crystal  space group  system  method  result  experiment
AsCa$_{3}$O$_{18}$Sb$_{5}$  P321, no. 150  -  DFT (r2SCAN)  E$_{form}$ -1.99 eV/atom  -
AgKSe  P4/nmm, no. 129  -  DFT (r2SCAN)  total magnetic moment per atom 0.00 μ_B/atom  -
Ni$_{3}$Rb$_{2}$S$_{4}$  Fmmm, no. 69  -  DFT (r2SCAN)  theoretical lowest direct bandgap 1.20 eV  -
PdPtSr$_{6}$  P312, no. 149  wavelength: 633, thickness: 10  DFT (PBE)  CIELAB chroma C*$_{ab}$ 15; α$_{sol}$ (flat surface) 40 %; luminous transmittance in daylight (10 nm film) 56 %; bandwidth of hyperbolic dispersion 0.00 eV; difference in reflectivity between polarization directions at a wavelength of 633 nm 2 points  -
CoGeTc$_{6}$  P$\bar{6}$m2, no. 187  -  linear response in PBEsol  λ$_{ep}$ 0.79  -
LiSi$_{4}$Ti$_{4}$  C2/m, no. 12  -  DFT (r2SCAN)  total magnetic moment per atom 0.00 μ_B/atom  -
CaNi4B  P6/mmm  -  DFT (r2SCAN)  α$_{sol}$ (flat surface) 40 %; −ε$_{1}$/ε$_{2}$ at 633 nm 0.28; reflectance at 633 nm 58 %; luminous transmittance in daylight (10 nm film) 26 %; difference in reflectivity between polarization directions at a wavelength of 633 nm 16 points  -
LaSn  Cmcm, no. 63  -  DFT (r2SCAN)  D$_{calc}$ 6.63 g/cm3; energy relative to the most stable decomposition products -21 meV per atom; cohesive energy (E$_{coh}$) 4.52 eV/atom; DOS at E$_{F}$ 0.72 per eV per atom  -
AlGa$_{2}$Li  P4/mmm, no. 123  -  phonons alone in r2SCAN, at 300 K  electronic mean free path ℓ at T = 300 K calculated with r²SCAN 13.3 nm  -
Na3Mg(CO3)2Cl  Fd-3  -  HSE06, on the structure from r2SCAN, of the electrons alone, at long wavelengths  HSE06 refractive index 1.502; birefringence at the HSE06 level 0.000  refractive index 1.51 (northupite, at 589 nm)
CaCd3  Pm-3m  -  DFT (r2SCAN)  D$_{calc}$ 6.37 g/cm3; energy relative to the most stable decomposition products 75 meV per atom; cohesive energy (E$_{coh}$) 1.56 eV/atom; DOS at E$_{F}$ 0.50 per eV per atom  -
LiCuF4  I4/mcm  -  hybrid DFT (HSE06)  theoretical band gap 3.69 eV  -
Ag6S5  P1  -  DFT (r2SCAN)  total magnetic moment per atom 0.00 μ_B/atom  -
NaNbSe$_{2}$  P6$_{3}$/mmc, no. 194  -  hybrid DFT (HSE06)  E$_{form}$ -1.17 eV/atom  -
ClISn  Pca2$_{1}$, no. 29  -  rev-vdW-DF2  E$_{form}$ -0.84 eV/atom  -
half-Heusler HoNiSb  -  -  DFT (r2SCAN)  E$_{form}$ -1.02 eV/atom  -
K6SrO4  P-43m  -  hybrid DFT (HSE06)  theoretical band gap 3.06 eV  -
BiLiNa$_{2}$O$_{4}$  P2/c, no. 13  -  DFT (r2SCAN)  total magnetic moment per atom 0.00 μ_B/atom  -
HgRb$_{2}$Se$_{4}$Sn  I$\bar{4}$2m, no. 121  -  DFT (r2SCAN)  E$_{form}$ -0.88 eV/atom  -
Rb$_{2}$C$_{6}$H  R$\bar{3}$m, no. 166  -  r2SCAN+rVV10  D$_{calc}$ 2.86 g/cm3; energy relative to the most stable decomposition products 6 meV per atom; cohesive energy (E$_{coh}$) 5.68 eV/atom; DOS at E$_{F}$ 0.23 per eV per atom  -
GeMg$_{5}$Sb$_{2}$  R$\bar{3}$m, no. 166  -  r2SCAN+rVV10  electron effective mass m* 0.20 mₑ  -
Ga$_{2}$N$_{4}$SiZn  I$\bar{4}$2m, no. 121  -  DFT (r2SCAN)  E$_{form}$ -0.80 eV/atom  -
NiP$_{2}$W  P6$_{3}$/mmc, no. 194  -  DFT (r2SCAN)  α$_{sol}$ (flat surface) 50 %; −ε$_{1}$/ε$_{2}$ at 633 nm 0.00; reflectance at 633 nm 46 %  -
Br$_{2}$CaClTl  Amm2, no. 38  -  G0W0 from r2SCAN (with r2SCAN's spin-orbit coupling added)  theoretical E$_{g}$^dir (G0W0+SOC) 6.29 eV; theoretical difference between the direct and fundamental band gaps (G0W0+SOC) 0.21 eV  -
PtSeTe  P3m1, no. 156  -  DFT (r2SCAN)  electron-phonon resistivity at 300 K along the direction of highest conductivity 48.77 micro-ohm cm; maximum-to-minimum directional resistivity ratio 1.02; phonon contribution to the resistivity at 77 K (Ziman formula, r2SCAN meta-GGA) 9.03 micro-ohm cm; r2SCAN phonon-limited TCR at 300 K 0.35 % per K; r2SCAN Drude scattering time τ at 300 K 15.4 fs; ħω_p (r²SCAN) 2.54 eV  -
CsSrBi6  R-3m  -  DFT (r2SCAN)  total magnetic moment per atom 0.00 μ_B/atom  -
ordered Mg$_{3.5}$Hg$_{0.5}$Ta$_{2}$O$_{9}$  P3, no. 143  -  r2SCAN+rVV10  D$_{calc}$ 7.00 g/cm3; energy relative to the most stable decomposition products 31 meV per atom; cohesive energy (E$_{coh}$) 6.21 eV/atom  -
Ba$_{2}$I$_{2}$O  Ibam, no. 72  -  DD-r2SCANH with spin-orbit coupling  energy by which the lowest direct gap exceeds the band gap with the DD-r2SCANH functional 0.29 eV  -
Rb2HgS2  I4/mmm  -  DFT (r2SCAN)  ε$_{∞}$ 3.11  -
TaO2(OH)  Ima2  -  r2SCAN+D4  theoretical band gap 3.03 eV  TaO2(OH) (phase not stated): optical gap 4.7 eV (powder, described as N-doped, UV-vis diffuse reflectance)
AgInSTe  I2$_{1}$2$_{1}$2$_{1}$, no. 24  -  r2SCAN+rVV10  electron effective mass m* 0.11 mₑ  -
rock-salt BiLu  Fm$\bar{3}$m, no. 225  -  phonons alone in r2SCAN, at 300 K  electronic mean free path ℓ at T = 300 K calculated with r²SCAN 31.4 nm  -